DFT results

## ZrNb2ReS8 (space group P3m1)
r2SCAN+D3(BJ) results
remark: doubtful: two programs disagree under rVV10
net magnetic moment: 0.15 μB/atom

## Mg1 Sm2 Y1 (space group P4mm, #99)
hybrid DFT (HSE06) results
density of states within about 0.2 eV of the Fermi level: 0.682 states/eV per atom
spin polarisation near the Fermi level: 9.93 %
shear modulus (Hill average): 15.24 GPa
Young's modulus (Hill average): 36.29 GPa
elastic constant C11: 33.30 GPa
elastic constant C12: 10.95 GPa

## Hg4 S2 Te3 Zn1 (space group R3m, #160)
DFT (r2SCAN) results
remark: without LO-TO splitting
highest zone-center phonon frequency: 266 cm-1

## Hg2 Pb2 Se1 Te3 (space group R$\bar{3}$m, #166)
MACE-MPA-0 (machine-learned potential) results
formation energy: -0.21 eV/atom

## Al1 Cu1 Nb1 Ni1 (space group P6$_{3}$mc, #186), on the lattice of ZrNiCuAl
DFT (LDA) results
density of states within about 0.2 eV of the Fermi level: 0.577 states/eV per atom

## Ag1 S3 Sc1 Sr1 (space group Cmcm, #63)
r2SCANh results
volume: 21.4 Å³/atom

## Al1 Ga2 Mn3 (space group Cmmm, #65), +4.5% shear strain between [010] and [001]
DFT (r2SCAN) results
remark: without LO-TO splitting
highest zone-center phonon frequency: 332 cm-1

## RbKS (space group P42/mmc)
evGW0@PBEsol results
computed smallest direct gap: 3.941 eV

## monoclinic BaCO3 (space group P21/m)
DFT (PBEsol) results
computed band gap: 4.45 eV

## Ag3 Pd1 (space group I4/mmm, #139)
HISS results
remark: doubtful: it includes the strain energy of another functional's geometry
energy relative to the Pm-3m structure: 2.55 meV/atom

## K1 Nb1 O6 Sc2 (space group C2/m, #12)
DFT (PBEsol) results
mean electron effective mass: 1.41 m_e

## BaSrGa4O8 (space group F-43m)
DFT (r2SCAN) results
density: 5.770 g/cm³
mean distance to the nearest neighbour: 2.090 Å
lattice constant a: 8.993 Å
mean distance from Sr to its 4 nearest neighbours: 2.295 Å
mean distance from Ba to its 4 nearest neighbours: 2.343 Å

## Cd2 Ra1 Sb2 (space group P$\bar{3}$m1, #164)
PET-MAD-S 1.6 (machine-learned potential) results
remark: without LO-TO splitting
highest zone-center phonon frequency: 145 cm-1

## Ca3 Cl3 Sb1 (space group Pm$\bar{3}$m, #221)
DFT (PBEsol) results
volume: 29.1 Å³/atom

## yttrium fluoroselenide (space group P4/nmm, #129)
TPSS results
remark: doubtful: it includes the strain energy of another functional's geometry
formation energy: -2.49 eV/atom

## ferroelectric LiNbO3 (space group R3c)
DFT (LDA) results
computed smallest direct gap: 3.635 eV
experiment: smallest direct gap = 4.3 eV (single crystal, 298 K, direct transition)